Calculated properties

Calculations on AlB2-type niobium diboride with DFT-LDA yield a density of states within about 0.2 eV of the Fermi level of 0.322 states/eV per atom and a mean Fermi velocity of 8.549 10⁵ m/s.
With r2SCAN+rVV10, we obtain for anti-rutile dititanium nitride ((110) plane strained biaxially by +2.4%, remaining dimensions unchanged) a density of states within about 0.2 eV of the Fermi level of 0.486 states/eV per atom.
Calculations on B2 YbZn with HSE06 hybrid DFT yield a density of states within about 0.2 eV of the Fermi level of 0.547 states/eV per atom and a mean Fermi velocity of 6.670 10⁵ m/s.
Calculations on ordered PbHgSe0.5Te1.5 (Pmm2) with DFT-LDA yield a density of states within about 0.2 eV of the Fermi level of 0.311 states/eV per atom.
Calculations on MgZrAu (P4/nmm) with PBEsol+SOC yield a density of states within about 0.2 eV of the Fermi level of 0.370 states/eV per atom.
With HSE12s, we obtain for MoOs3 (Pmmn) ((100) plane strained biaxially by +1.5%, remaining dimensions unchanged) a density of states within about 0.2 eV of the Fermi level of 0.656 states/eV per atom, an energy relative to the unstrained cell of 18.68 meV/atom and a mean in-plane stress, positive in tension of 13.57 GPa.
With optB86b-vdW, we obtain for Cd2LaRh (Cmcm) (+3% uniaxial strain along [010]) a density of states within about 0.2 eV of the Fermi level of 0.573 states/eV per atom.
With BLYP, we obtain for CoN (cobalt mononitride) (F-43m) ((110)-plane biaxial strain: +2%) a density of states within about 0.2 eV of the Fermi level of 0.791 states/eV per atom, a mean Fermi velocity of 4.570 10⁵ m/s, an energy relative to the unstrained cell of 6.486 meV/atom and a mean in-plane stress, positive in tension of 5.258 GPa.
Calculations on WCo4Al3 (I4/mmm) with DFT-LDA yield a density of states within about 0.2 eV of the Fermi level of 0.761 states/eV per atom, a spin polarisation near the Fermi level of -14.19 %, a largest spin moment on one atom of 0.547 μB, a magnetocrystalline anisotropy (positive for an easy axis) of 0.016 meV/atom, a magnetocrystalline anisotropy per volume (positive for an easy axis) of 0.212 MJ/m³ and an orbital moment of the most magnetic element of 0.034 μB.
Calculations on VS (Pnma) (-0.8% biaxial strain in the (010) plane) with DFT (PBEsol) yield a density of states within about 0.2 eV of the Fermi level of 0.884 states/eV per atom, an energy relative to the unstrained cell of 1.810 meV/atom and a mean in-plane stress, positive in tension of -2.766 GPa.
With rMS-RPBEl, we obtain for Sc2FeVO6 (R3) ((0001)-plane biaxial strain: -1.6%) a density of states within about 0.2 eV of the Fermi level of 0.730 states/eV per atom, a spin polarisation near the Fermi level of -19.79 % and a largest spin moment on one atom of 2.543 μB.
Calculations on Ta5Mn4Co (P4/mmm) (16 GPa) with TPSS yield a density of states within about 0.2 eV of the Fermi level of 0.331 states/eV per atom, a spin polarisation near the Fermi level of 27.18 % and a largest spin moment on one atom of 1.278 μB.